Simulation summary

1. yttrium dititanate [C2/m], hole transport: r2SCAN with spin–orbit coupling Seebeck coefficient S at T = 300 K and doping concentration 1e+18 cm⁻³ 627 μV/K, Seebeck coefficient S at T = 300 K and doping concentration 1e+19 cm⁻³ 430 μV/K, Seebeck coefficient S at T = 300 K and doping concentration 1e+20 cm⁻³ 242 μV/K, Seebeck coefficient S at T = 300 K and doping concentration 1e+21 cm⁻³ 120 μV/K
2. La4Bi2S9 [Pnma]: r2SCAN and r2SCAN+rVV10 εs 26.2
3. La3SbO7 [Cmcm]: DFT (r2SCAN) formation enthalpy -3.16 eV/atom
4. YAlC [Cmcm], electrons: r2SCAN with spin–orbit coupling (remark: The undoped crystal's own electrons and holes change the coefficient by 10 μV/K or more up to 10²¹ per cm³ at 300 K, up to 10²¹ at 600 K and up to 10²¹ at 900 K, and the second set's often at heavier doping and lower temperature too. Those values hang on the overlap, and on giving electrons and holes the same relaxation time. r2SCAN can close a real gap. HSE06 gives these bands no gap) Seebeck coefficient S at T = 300 K and doping concentration 1e+18 cm⁻³ -9 μV/K, Seebeck coefficient S at T = 300 K and doping concentration 1e+19 cm⁻³ -9 μV/K, Seebeck coefficient S at T = 300 K and doping concentration 1e+20 cm⁻³ -8 μV/K, Seebeck coefficient S at T = 300 K and doping concentration 1e+21 cm⁻³ -5 μV/K